Computed values

Crystal	System	Functional	Remark	Result
hydroxylated monoclinic ZrO₂ (1̄11) surface with a bridging OH density of 4.5 nm⁻²	reaction O-H* + Ru(EtCp)2 → O-Ru(EtCp)* + EtCpH (Ru(EtCp)2 = bis(ethylcyclopentadienyl)ruthenium) at a full inhibitor layer of 3-hexyne (bound by hexyne + H* → C6H11*; 3.0 per nm²), less one molecule per cell,, 1.33 nm² cell, gas at 10 Pa	transition-state theory on rev-vdW-DF2//r2SCAN+rVV10	not checked against measurements; the reference layer relaxed to a lower form; with estimated vibrations	activation energy of the reaction from the adsorbed state, from the local Arrhenius slope at 250 °C 1.96 eV; log10 k_fwd (k_fwd in s⁻¹, adsorbed reactant) at 250 °C -6.4; log10 of the reverse rate constant in s⁻¹ at 250 °C 12.7; Ea,des of the gaseous product at 250 °C (Arrhenius) 0.90 eV; log10 of the first-order rate constant for desorption of the gaseous product in s⁻¹ at 250 °C 11.3; log10 of the reaction probability per impingement at T = 250 °C -21.1
NH₂O⁻-mediated Si–Ge bond scission in the SiGe model cluster Si(GeH₃)(OH)₂-GeH₃ in water	3 further explicit waters, etchant at 1 mol/L, associative path	B3LYP-D4/C-PCM	this method missed its lab check; ωB97M-V's barriers for Ge and SiGe are far above those from measured etch rates	free-energy increase ΔG at 25 °C between the two states identified by ωB97M-V as setting the barrier 53.4 kJ mol⁻¹
a-InGaZnO₄ at a low density of 4.75 g/cm³	O atom (of a hydroxyl; neighbours Zn at 2.12 Å (which has 3 O), In at 2.18 Å (5 O), In at 2.32 Å (5 O); H at 0.967 Å; 0.97 Å from the defect) at interstitial H (charge -1; as a hydroxyl; nearest metals In at 2.5 Å, Zn at 2.6 Å, In at 2.8 Å, Zn at 2.8 Å and Zn at 2.8 Å)	LAK ΔSCF on r2SCAN geometries	a learned potential made the glass; metals trap two of the electrons, and in HSE06 such forms are almost never as stable as charge +1; includes a lasting rearrangement of the glass; without the cell's charged background, about 0.2 eV higher per unit of positive charge	O 1s binding energy relative to the average for oxygen in the defect-free film 1.56 eV
4H-carborundum	F_C–B_C pair, 4H polytype, charge +2, Cs symmetry, local vibrational mode: the highest of 2, mainly a stretch of Si-B	DFT-r2SCAN	may lie within the host's longitudinal optical band	¹¹B→¹⁰B isotope shift of the harmonic frequency for the defect's B atom 32.2 1/cm; Δω_harm (²⁸Si→³⁰Si, one Si at 1.84 Å from defect B) -4.3 1/cm
polar orthorhombic (Pca21) HfO₂ with Bi on 12.5% of the cation sites and compensating vacancies on 3.12% of the O sites	stress-free, one quasi-random Hf28Bi4O62 cell	r2SCAN+rVV10	not checked against measurements	Hill average of the bulk modulus, KH 183 GPa; Hill shear modulus, GH 89 GPa
H₂Se adsorption complex on an isolated two-dimensional MoS₂ single layer	coverage 0.72 per nm², intact	r2SCAN+rVV10	not checked against measurements	adsorption energy (negative if bound) -0.19 eV
bare ruthenium(0001)	reaction [C2H3O2]* + Ru(C6H6)(chd) → [C2H3O2]Ru(C6H6)* + chd (Ru(C6H6)(chd) = (benzene)(1,3-cyclohexadiene)ruthenium) at a full inhibitor layer of acetic acid (bound by AcOH → C2H3O2* + ½ H2; 7.6 per nm²), 1.57 nm² cell	r2SCAN+rVV10	not checked against measurements	reaction energy to the fully separated products, referenced to the separated reactants 2.94 eV
a shorted capacitor of wurtzite Al0.67Sc0.33N (0001) between Al(111) electrodes	8 cation planes thick, ordered alloy with zigzag chains of the rarer cation, fcc Al strained to fit the film, abrupt single-domain model, with 1/3 N removed and 1/3 O added for each outermost cation at its top interface	r2SCAN+rVV10	not checked against measurements; an electrode reconstructed	interface-averaged electron Schottky barrier in the up-polarized state minus that in the down-polarized state -0.31 eV; up-polarity energy with respect to down polarity 0.32 J/m^2; first-order offset voltage applied to the top electrode to make Pup and P_down equally stable -0.15 V
Si(100)-(2×1), with one F on each dimer atom	etch step (*Si)SnF3 + HF(g) → *SiH + SnF4(g) (HF breaking the last Sn-Si back bond; once the site has reacted with 2 F2; Sn in place of the reacting Si atom), 1.18 nm² cell	r2SCAN+rVV10	-	outward dipole moment of the cell at the TS relative to the unreacted surface -0.02 e Å; partial atomic charge (Hirshfeld) of the reacting Si in the transition structure 0.00 e; partial atomic charge (Hirshfeld) of the reacting Sn in the transition structure 0.74 e; partial atomic charge (Hirshfeld) of the reacting F in the transition structure -0.16 e; partial atomic charge (Hirshfeld) of the reacting H in the transition structure 0.02 e
the reaction Al(CH3)F* → AlF* + CH3* on Al/Co-terminated CoAl(110)	-	r2SCAN+rVV10//rev-vdW-DF2	the same calculation in rev-vdW-DF2 missed its lab check; the slab's lower magnetic state isn't used	intrinsic activation energy of the surface step, from the adsorbed reactant 0.11 eV
MeSO3H adsorbed on bare monoclinic WO3(001)	coverage 0.92 per nm², intact	r2SCAN+rVV10	not checked against measurements	adsorption energy (negative if bound) -1.47 eV
decomposition of surface-bound BHF to surface-bound BH and fluorine adatom on Rh(211)	-	harmonic transition-state theory on optB88-vdW//rev-vdW-DF2	the same calculation in rev-vdW-DF2 missed its lab check on barriers; a lower path, on which other bonds change too, may exist	log10 of the forward rate constant in s⁻¹ at 200 °C 2.5; log10 of the forward rate constant in s⁻¹ at 300 °C 4.2; log10 of the forward rate constant in s⁻¹ at 400 °C 5.4; log10 of the reverse rate constant in s⁻¹ at 300 °C, per site at unit coverages 2.8
Ruddlesden-Popper Sr2ZrO4	(001) film at 0% biaxial strain, space group P42/ncm, the ideal Ruddlesden-Popper cell's axes a ≤ b, single domain at 0 K and fixed strain	r2SCAN+rVV10 with PBEsol's Born charges and ε∞	not checked against measurements	large-signal out-of-plane permittivity over ±1 MV/cm 14.9; induced OOP polarization at a bias field of 1 MV/cm 1.23 μC/cm2; capacitive energy density at 1 MV/cm (E ⊥ film plane) 0.62 J/cm³
gas-phase reaction AlCl(OiPr)2 → AlCl(OiPr) + OiPr	-	a collision-limit estimate on ωB97M-V//PBE0-D3(BJ)	not checked against measurements	upper limit of log10 k∞ (k∞ in s⁻¹) at 200 °C -33.4; upper limit of log10 k∞ (k∞ in s⁻¹) at 300 °C -24.0; upper limit of log10 k∞ (k∞ in s⁻¹) at 400 °C -17.4
As_Si substitutional defect at the coherent heterointerface of C54 TiSi₂(001) and α-quartz SiO₂(0001) (O-terminated)	substituting for Si 1.3 Å from the interface plane, one solute atom per 0.59 nm², matched at 1:1 surface cells, rotated by 0.1°, SiO2 strained by -2.9% and -3.4%, with a the shortest axis and c the longest	DFT-r2SCAN	not checked against measurements; an idealized interface, with no sites tried inside the SiO2	impurity segregation energy with respect to a substitutional lattice site in bulk TiSi₂ (negative if bound) -0.07 eV
borophosphosilicate glass with a 3:2:14 molar ratio of boron to phosphorus to silicon (model composition Si₂₈B₆P₄O₇₅)	one NH3 molecule, at one cell's bottleneck, in a ring of 7 Si, 1 B, 1 P and 9 O atoms, centred 2.09 Å from the nearest atom of the undisturbed glass, closest contact H to O 2.24 Å	r2SCAN on r2SCAN+rVV10 geometries	not checked against measurements; the glass is a bond-switching model; a lower path may be missing	permeation activation energy EP (maximum along the most favorable pathway through the glass, measured from the free gas) 0.61 eV; overall diffusion barrier along the optimal minimum-energy path (MEP) through the glass, referenced to the lowest-energy site 1.43 eV
scandium-doped ZrO₂, antipolar orthorhombic phase (Pbca), 6.25% of cation sites doped, 1.56% of oxygen sites vacant as compensation	clamped to the polar phase's (111) plane at +2% biaxial strain, in its own lowest orientation, one quasi-random Zr30Sc2O63 cell	r2SCAN+rVV10	-	average AIM (Bader) charge of Sc 2.12 e; average AIM (Bader) charge of Zr 2.69 e; average AIM (Bader) charge of O -1.35 e
2H-aluminium nitride	As_Al, charge +1, spin 1/2, about Cs symmetry, nucleus: N with 1 As at 1.92 Å and 3 Al at 1.93 to 1.95 Å, 3.19 Å from the atom with the most spin	DFT-HSE06	this charge is never the stable one	smallest-magnitude principal value of the ¹⁴N hyperfine tensor 26.6 MHz; ¹⁴N principal hyperfine coupling constant (middle by magnitude) 26.7 MHz; A(¹⁴N) principal value (largest in magnitude) 39.3 MHz; core-polarization correction to the ¹⁴N Fermi-contact hyperfine coupling -3.28 MHz
reaction of H₂O with Si(SiH₃)₄ in water to give Si(OH)(SiH₃)₃ and SiH₄	undissociated molecules at 1 mol/L in pure water, no explicit solvent	DLPNO-CCSD(T)/CBS//B3LYP-D4 plus ωB97M-V/SMD solvation	checked against only a few measurements	ΔG at 25 °C -39.0 kJ mol⁻¹
H at a subsurface interstitial site of Mo(110)	the most weakly bound atom of an adsorbed layer of 14.3 H atoms/nm² (8 per cell), with the others left on the surface, most stable site up to 2.15 Å deep	rev-vdW-DF2	-	H local vibrational mode (LVM) frequency, lowest of three, host frozen 1123 1/cm; wavenumber ν̃ of the second highest of three localised hydrogen vibrations in a static lattice 1411 1/cm; ν_max(H) (highest of 3 modes, fixed host) 1495 1/cm
Si(001)/SiO₂/HfO₂ stack	O atom (bonded to 2 Si at 1.65 to 1.66 Å with an angle of 141°; 2.1 Å from the defect's centre; 0.1 Å into the Si from the Si/SiO2 interface at the channel's upper face) at a Si dangling bond (backed by two Si and one O) with added F (charge 0; 0.2 Å into the Si from the Si/SiO2 interface at the channel's upper face) in a stack	r2SCAN ΔSCF on HSE06 geometries	atoms' shifts narrowly missed their lab check; one small model of the interface; includes this model's interface dipole	O 1s core-level shift relative to the mean binding energy inside the defect-free amorphous SiO₂ on the channel's upper face -0.82 eV
w-Al₀.₆₇Sc₀.₃₃N:Ga with Ga at 16.7% of cation sites	(0001) film at +3% biaxial strain, one quasi-random Al24Sc16Ga8N48 cell	r2SCAN+rVV10	not checked against measurements	ε⊥^S (static, E ⊥ c) 10.31; static dielectric constant parallel to c at constant strain, ε∥^S 16.22
amorphous In-Ga-Zn oxide (In:Ga:Zn = 5:1:6)	O atom (bonded to 4 Zn; 3.49 Å from the defect) at an O vacancy (charge 0; the missing O was bonded to 2 In and 2 Zn; nearest metals Zn at 2.1 Å, In at 2.3 Å, Zn at 2.3 Å, In at 2.5 Å and Zn at 2.9 Å)	DFT-r2SCAN	not checked against measurements; a learned potential made the glass; it may ionize in a larger cell; with the core hole its sign may differ	initial-state contribution to the O 1s binding energy shift from the average over O atoms in the defect-free film 0.05 eV; defect-induced initial-state shift in the O 1s binding energy of the same atom 0.15 eV
Ruddlesden-Popper Sr2TiO4	(001) film clamped to the lattice of SrMoO3, space group Fmm2	G0W0@PBEsol on r2SCAN+rVV10 geometries	not checked against measurements	calculated VBM–CBM gap 4.11 eV
N on O's site in amorphous In-Ga-Zn oxide (In:Ga:Zn = 1:3:2)	at an O site originally bonded to Ga at 1.79 Å, Zn at 1.94 Å, Zn at 2.10 Å, In at 2.41 Å, Fermi level at the conduction band minimum, against ½N2 and ½O2	DD-PBE0	a learned potential made the glass; not checked against measurements, and a related check on crystals missed; one site in one model; includes a lasting rearrangement of the glass	E_form, charge state +1 6.25 eV
amorphous SiO₂ with 4.1 OH/nm²	bis(cyclopentadienyl)ruthenium adsorbed on a full inhibitor layer of trimethoxy(propyl)silane (bound by Si(nPr)(OMe)3 + H* → SiC5H13O2* + CH4O; 2.8 per nm²), less one molecule per cell,, 1.45 nm² cell	r2SCAN+rVV10	one patch of a glass that a learned potential made; the slab has a lower form	closest approach of the molecule's H to any surface O atom 2.45 Å; z(Ru, precursor) − z(top heavy atom, undisturbed layer) -0.5 Å; sum of the Bader net atomic charges over the adsorbed molecule 0.01 e
an O vacancy holding one H in amorphous In-Ga-Zn oxide (In:Ga:Zn = 4:1:1)	charge +1, with H bonded to Zn at 1.91 Å, In at 2.10 Å, In at 2.10 Å, and 2.58 Å from the nearest O	DFT-r2SCAN	a learned potential made the glass; this method's wavenumbers just missed their lab check	highest harmonic vibrational frequency of H 1053 1/cm; net Bader charge of H -0.50 e
gas-phase reaction Ir(MeCp)(cod) → IrH(cod) + cyclo[C(CH2)CHCHCHCH]	cod: 1,5-cyclooctadiene	RPBE//PBE0-D3(BJ)	not checked against measurements	enthalpy of reaction at 298 K 263.0 kJ mol⁻¹
Pd_4 on 2D hexagonal BN (monolayer)	unreacted with the surface	r2SCAN+rVV10	this method missed its lab check	energy of the heaped or upright form less the flat-lying form -1.46 eV
a shorted capacitor of polar (Pca21) Hf0.5Zr0.5O2 (001) between Mo(110) electrodes	8 cation planes thick, ordered alloy, bcc Mo strained to fit the film, abrupt single-domain model, polarization counted from cubic fluorite, with 1/2 O removed and 1/2 N added for each outermost cation at its top interface	PBEsol with a finer k-mesh on r2SCAN+rVV10 geometries	not checked against measurements	up-polarity energy with respect to down polarity -0.15 J/m^2
gaseous CF3NO⁺	doublet, cation of: trifluoronitrosomethane	ωB97X-D3(BJ)	-	C-F bond distance 1.266 Å; d(C–N) 2.035 Å; d(N–O) 1.110 Å
an isolated pair of neutral Se and In atoms	lowest electronic state found, relative to the separate atoms	scalar-relativistic PBE0	not checked against measurements	potential energy of interaction with the atoms 0.8 Å apart 498.2 eV; potential energy of interaction with the atoms 0.9 Å apart 303.8 eV; potential energy of interaction with the atoms 1 Å apart 186.7 eV; potential energy of interaction with the atoms 1.1 Å apart 117.0 eV; potential energy of interaction with the atoms 1.2 Å apart 74.57 eV; potential energy of interaction with the atoms 1.3 Å apart 47.92 eV